First-principles data

Crystal & Space group & System & Theory & Remark & Result \\
\hline
the reaction N2* → 2 N* on Rh(211) precovered with 9.4 NH per nm² & - & 1.07 nm² cell & harmonic transition-state theory on rev-vdW-DF2 & this method missed its lab check on clean surfaces' barriers; the barrier may be too high, as the path starts above the reactants' lowest state; the layer rearranges into a higher form than its reference, and a lower one may exist & log10 of the forward rate constant in s⁻¹ (200 °C) -17.5; log10 of the forward rate constant in s⁻¹ (300 °C) -12.5; log10 of the forward rate constant in s⁻¹ (400 °C) -9.0; log10 of the reaction probability per collision from the gas (300 °C, if the layer doesn't block it) -25.7 \\
C2H5 adsorbed on Ru(0001) precovered with 9.8 CO per nm² & - & 1.02 nm² cell & rev-vdW-DF2 & - & net Bader charge on the adsorbate -0.05 e; work function change on adsorption -0.38 eV; highest harmonic wavenumber of the adsorbate 3070 cm-1 \\
CaF2 & Fm-3m & Na on Ca's site next to a vacancy of F, in its lowest form at each charge & DD-r²SCAN & not checked against measurements & relaxation volume (charge 0) -0.6 Å³; slope of the formation energy with tensile biaxial strain in the (001) plane (charge 0) 5 meV/%; slope of the formation energy with tensile strain under uniaxial stress along [110] (charge 0, minimum over orientations) -1 meV/%; slope of the formation energy with tensile strain under uniaxial stress along [110] (charge 0, maximum over orientations) 4 meV/% \\
(0001) surface of LaF$_{3}$ & - & ligand transfer F* + AlCl(CH3)2 → CH3* + AlFCl(CH3), which hands CH3 to a top La atom (originally bonded to 9 F; already with 2 CH3 in place of as many F), 1.33 nm^2 surface supercell & transition-state theory on RPBE//r²SCAN+rVV10 & r2SCAN+rVV10 missed its lab check on barriers; a higher saddle may lie on the way & log10 of the rate of crossing the barrier in s⁻¹ (from the gas at 1 Torr, per free site, 350 °C) -14.6; log10 of the rate constant of crossing the barrier in s⁻¹ (from the adsorbed state, 150 °C) -13.3; log10 of the rate constant of crossing the barrier in s⁻¹ (from the adsorbed state, 250 °C) -8.4; log10 of the rate constant of crossing the barrier in s⁻¹ (from the adsorbed state, 350 °C) -5.1 \\
second transition state in the aqueous cleavage of the Ge-Si bond of GeH2-Si on an edge of a ten-atom cage cut from silicon and capped with H, as on a (100) face, with Si elsewhere (a cluster model of SiGe) by water & - & 3 further explicit waters, in pure water, direct path with no adduct; at this point: H transfer & ωB97M-V/SMD//B3LYP-D4 & - & intrinsic atomic orbital charge on the central Ge 0.65 e; intrinsic atomic orbital charge on the leaving Si -0.26 e \\
Mn replacing Ti at the (101) twin boundary of C54-type TiSi$_{2}$ & - & 2.49 solute atoms per square nanometre, a-axis shortest, c-axis longest & LDA + Landauer transport & the same calculation in r2SCAN missed its lab check on pure metals' clean boundaries; what a magnetic solute adds depends strongly on the functional; the functionals differ on the solute's moment; may not be converged; its magnetic state is unsure & specific resistance of one spin channel alone (spin up) 4.52 fΩ m²; specific resistance of one spin channel alone (spin down) 3.92 fΩ m² \\
BDMADMS on bare Pt(111) & - & molecular adsorption, coverage 0.94 nm⁻² & vdW-DF2 & the same calculation in r2SCAN+rVV10 missed its lab check & adsorption energy (negative if bound) -1.03 eV \\
CH$_{2}$NH* → CH$_{2}$N* + H* on Al/Cu-terminated θ-CuAl$_{2}$(101) & - & - & RPBE//rev-vdW-DF2 & not checked against measurements & reaction energy (each species adsorbed separately) 0.37 eV \\